First-principles data

Q: What does LAK give for orthorhombic Fe3Pd (space group Cmmm, #65) (at 3 GPa)?
A: The density of electronic states g(E) within roughly 0.2 eV on either side of the Fermi level is 0.600 states/eV per atom, the average Fermi velocity is 4.750 10⁵ m/s, the spin polarization near E_F is -60.33 % and the max. atomic spin moment m_s is 3.025 μ_B.

Q: What does vdW-DF give for monoclinic Pd2PSb2Cl (space group P2_1, #4)?
A: The density of electronic states g(E) within roughly 0.4 eV on either side of the Fermi level is 0.333 states/eV per atom.

Task: estimate the DFT-LDA result for orthorhombic InPO4 (indium phosphate) (space group Pnma, #62) (+2.4% uniaxial strain along [010]).
Answer: computed E_g (direct) 2.869 eV

Task: estimate the DFT-LDA result for trigonal ordered Sc0.5Al0.5N (space group P-3m1, #164) (+1.5% biaxial strain in the (0001) plane).
Answer: computed E_g (direct) 1.388 eV